AlAs2Ga3P2 in Cmm2, neutral P_Ga (site 2 of 2), 32-atom host supercell, chemical potentials taken from the elemental phases
functional: r2SCAN
formation enthalpy: 3.0 eV

calcium palladium copper phosphide Ca2Pd2Cu4P5 in I4/mmm, neutral V_Pd, 26-atom host supercell, chemical potentials taken from the elemental phases
functional: PET-MAD-S 1.6 (machine-learned potential)
formation enthalpy: 0.9 eV

intermetallic Ag5Al3 in C2/m, neutral V_Ag (site 3 of 3), 24-atom supercell, Ag-rich conditions
functional: r2SCAN+SOC
remark: doubtful: it includes the strain energy of another functional's geometry
formation enthalpy: 0.7 eV

palladium aluminum silicide PdAl4Si in I4_1/amd, neutral V_Al, 48-atom host supercell, chemical potentials taken from the elemental phases
functional: r2SCAN
formation enthalpy: 1.1 eV

calcium scandium hafnium nitride CaScHf2N4 in Imma, neutral Hf_Sc, 32-atom host supercell, chemical potentials taken from the elemental phases
functional: r2SCAN
formation enthalpy: 0.7 eV

W2SeTe3, neutral W vacancy (next to 2 Se, 4 Te and 2 W) in a sheet, 36-atom cell, from the pure elements
functional: r2SCAN
formation enthalpy: 2.2 eV

As2GaIn3P2 in P-4m2, neutral Ga_As (site 3 of 3), 32-atom host supercell, chemical potentials taken from the elemental phases
functional: LDA
remark: doubtful: it includes the strain energy of another functional's geometry
formation enthalpy: 1.7 eV

ZrTiPt2Si2 in P-4m2, neutral Zr-on-Ti antisite, 48-atom cell, from the pure elements
functional: r2SCAN
formation enthalpy: -0.3 eV

Ta3Mo3C4 in P4mm, neutral Ta vacancy (site 1 of 3), 40-atom cell, from the pure elements
functional: HSE06
remark: doubtful: it includes the strain energy of another functional's geometry
formation enthalpy: 4.7 eV

intermetallic Cu7In in Fm-3m, neutral V_In, 32-atom supercell, In-rich conditions
functional: r2SCAN
remark: doubtful
formation enthalpy: 1.0 eV

TiHfCN in Pmm2, neutral Hf-on-Ti antisite (next to 4 C and 2 N), 32-atom cell, from the pure elements
functional: r2SCAN+SOC
remark: doubtful: it includes the strain energy of another functional's geometry
formation enthalpy: -0.2 eV

molybdenum chromium nitride Mo5Cr3N8 in Pmm2, neutral B_i, 32-atom host supercell, chemical potentials taken from the elemental phases
functional: HSE06
remark: doubtful: it includes the strain energy of another functional's geometry
formation enthalpy: -1.1 eV